1. amorphous 63SiO2–37ZnO (mol%): r2SCAN with HSE06's shift (remark: a learned potential made the glass) calculated Tauc gap 4.683 eV, refractive index at 633 nm 1.598
2. Hf0.7Ta0.3O2.15 glass: r2SCAN with HSE06's shift (remark: a learned potential made the glass) calculated Tauc gap 4.898 eV, refractive index at 633 nm 2.085
3. amorphous Ti58Nb19Al14La9 oxide: r2SCAN with HSE06's shift (remark: a learned potential made the glass) calculated Tauc gap 4.161 eV, refractive index at 633 nm 2.273
4. Si0.56Na0.28B0.16O1.5 glass: r2SCAN with HSE06's shift (remark: a learned potential made the glass) calculated Tauc gap 6.278 eV, refractive index at 633 nm 1.477
5. Se0.57Ge0.37Te0.06 glass: r2SCAN with HSE06's shift (remark: a learned potential made the glass; this method failed a lab check: Tauc gap, between like materials) calculated Tauc gap 1.285 eV
6. silicon aluminum oxynitride glass (Al/(Si+Al) = 0.12, N/(N+O) = 0.85): r2SCAN with HSE06's shift (remark: a learned potential made the glass) calculated Tauc gap 4.803 eV, refractive index at 633 nm 1.977
7. Al0.64Si0.29Mg0.07O1.61 glass: r2SCAN with HSE06's shift (remark: a learned potential made the glass) calculated Tauc gap 5.740 eV, refractive index at 633 nm 1.622
8. In0.45Sn0.34Si0.21O1.78 glass: r2SCAN with HSE06's shift (remark: a learned potential made the glass) calculated Tauc gap 2.775 eV, refractive index at 633 nm 1.960
9. amorphous Al31Bi17Ge11Te41 oxide: r2SCAN with HSE06's shift (remark: a learned potential made the glass) calculated Tauc gap 4.031 eV, refractive index at 633 nm 1.979
10. silicon boron zirconium oxynitride glass (B/(Si+B+Zr) = 0.21, Zr/(Si+B+Zr) = 0.12, N/(N+O) = 0.09): r2SCAN with HSE06's shift (remark: a learned potential made the glass) calculated Tauc gap 5.834 eV, refractive index at 633 nm 1.581
11. amorphous Ge21Sb5Te74: r2SCAN with HSE06's shift (remark: a learned potential made the glass; this method failed a lab check: Tauc gap, between like materials) calculated Tauc gap 0.607 eV
12. Ge0.35Te0.26Se0.21Ga0.18 glass: r2SCAN with HSE06's shift (remark: a learned potential made the glass; this method failed a lab check: Tauc gap, between like materials) calculated Tauc gap 0.668 eV
13. amorphous Ti48La35Hf17 oxide: r2SCAN with HSE06's shift (remark: a learned potential made the glass) calculated Tauc gap 4.394 eV, refractive index at 633 nm 2.184
14. amorphous B34Al33Si33 oxide: r2SCAN with HSE06's shift (remark: a learned potential made the glass) calculated Tauc gap 6.878 eV, refractive index at 633 nm 1.519
15. Ge0.48S0.37Se0.15 glass: r2SCAN with HSE06's shift (remark: a learned potential made the glass; this method failed a lab check: Tauc gap, between like materials) calculated Tauc gap 0.909 eV
16. Ta0.74Al0.26O2.24 glass: r2SCAN with HSE06's shift (remark: a learned potential made the glass) calculated Tauc gap 4.704 eV, refractive index at 633 nm 1.986
17. Al0.58Sc0.42O1.5 glass: r2SCAN with HSE06's shift (remark: a learned potential made the glass) calculated Tauc gap 5.773 eV, refractive index at 633 nm 1.868
18. Si0.61Bi0.26Ga0.13O1.8 glass: r2SCAN with HSE06's shift (remark: a learned potential made the glass) calculated Tauc gap 4.220 eV, refractive index at 633 nm 1.757
19. hafnium lanthanum oxynitride glass (La/(Hf+La) = 0.43, N/(N+O) = 0.32): r2SCAN with HSE06's shift (remark: a learned potential made the glass) calculated Tauc gap 3.484 eV, refractive index at 633 nm 2.309
20. Hf0.84Al0.1La0.06O1.92 glass: r2SCAN with HSE06's shift (remark: a learned potential made the glass) calculated Tauc gap 5.454 eV, refractive index at 633 nm 2.085
21. Ge0.44Se0.3Si0.26 glass: r2SCAN with HSE06's shift (remark: a learned potential made the glass; this method failed a lab check: Tauc gap, between like materials) calculated Tauc gap 0.818 eV
22. amorphous Zr38La29Hf19Nb14 oxide: r2SCAN with HSE06's shift (remark: a learned potential made the glass) calculated Tauc gap 4.590 eV, refractive index at 633 nm 2.141
23. Al0.54Si0.46O1.73 glass: r2SCAN with HSE06's shift (remark: a learned potential made the glass) calculated Tauc gap 6.286 eV, refractive index at 633 nm 1.581
24. amorphous Al60Si22Hf18 oxynitride with 46% N: r2SCAN with HSE06's shift (remark: a learned potential made the glass) calculated Tauc gap 3.929 eV, refractive index at 633 nm 1.982
25. amorphous Ge25Sb15Te60: r2SCAN with HSE06's shift (remark: a learned potential made the glass; this method failed a lab check: Tauc gap, between like materials) calculated Tauc gap 0.567 eV
26. hafnium zirconium oxide glass (Zr/(Hf+Zr) = 0.15): r2SCAN with HSE06's shift (remark: a learned potential made the glass) calculated Tauc gap 5.323 eV, refractive index at 633 nm 2.108
27. Si0.51Ba0.31Ge0.11B0.07O1.66 glass: r2SCAN with HSE06's shift (remark: a learned potential made the glass) calculated Tauc gap 5.777 eV, refractive index at 633 nm 1.617
28. Ge0.45Te0.3Sb0.25 glass: r2SCAN with HSE06's shift (remark: a learned potential made the glass; this method failed a lab check: Tauc gap, between like materials) calculated Tauc gap 0.300 eV
29. Sn0.67Ga0.27Zn0.06O1.81 glass: r2SCAN with HSE06's shift (remark: a learned potential made the glass) calculated Tauc gap 2.361 eV, refractive index at 633 nm 2.053
30. Se0.54Ge0.46 glass: r2SCAN with HSE06's shift (remark: a learned potential made the glass; this method failed a lab check: Tauc gap, between like materials) calculated Tauc gap 0.988 eV
31. silicon boron yttrium oxynitride glass (B/(Si+B+Y) = 0.29, Y/(Si+B+Y) = 0.06, N/(N+O) = 0.38): r2SCAN with HSE06's shift (remark: a learned potential made the glass) calculated Tauc gap 5.244 eV, refractive index at 633 nm 1.721
32. S0.78Ge0.22 glass: r2SCAN with HSE06's shift (remark: a learned potential made the glass; this method failed a lab check: Tauc gap, between like materials) calculated Tauc gap 2.547 eV